First-principles data

Compound & Method & Remark & Result \\
\hline
tetragonal CrO2 (110)/marcasite-type CuSe2 (010) stack & r2SCAN+rVV10 & - & W_sep 0.870 J/m2; d_min (film–substrate) 1.74 Å; contact potential difference Φ(film) − Φ(substrate) 0.968 eV \\
F-43m AlAs(110) on I-42m Cu2CdGeSe4(001), fit 2 & r2SCAN+rVV10 & - & W_sep 0.411 J/m2; d_min (film–substrate) 2.36 Å; dipole-induced potential shift at the interface -0.160 eV \\
R-3m Bi3Se4(0001) on R3m InGaZnO4(11-20) & r2SCAN+rVV10 & this method failed a lab check: work of separation & W_sep 0.448 J/m2 \\
hexagonal Zr (10-11)/TiO2 (110) [P42/mnm] stack & r2SCAN+rVV10 & this method failed a lab check: work of separation & W_sep 3.57 J/m2 \\
hexagonal Hf5Al3N (0001)/hexagonal Ru (0001) stack & r2SCAN+rVV10 & - & W_sep 4.83 J/m2; d_min (film–substrate) 2.42 Å; contact potential difference Φ(film) − Φ(substrate) -0.583 eV \\
tetragonal TaAs (103)/fcc Au (100) stack, coincidence cell 3 & r2SCAN+rVV10 & - & W_sep 1.93 J/m2; d_min (film–substrate) 2.53 Å; contact potential difference Φ(film) − Φ(substrate) -0.274 eV \\
cubic Ar (100)/rhombohedral Al2O3 (11-23) stack, coincidence cell 2 & r2SCAN+rVV10 & - & W_sep 0.234 J/m2; d_min (film–substrate) 2.61 Å; dipole-induced potential shift at the interface -0.803 eV \\
tetragonal Ta5Si3 (211)/rhombohedral RbSmS2 (10-14) stack & r2SCAN+rVV10 & this method failed a lab check: work of separation & W_sep 1.22 J/m2 \\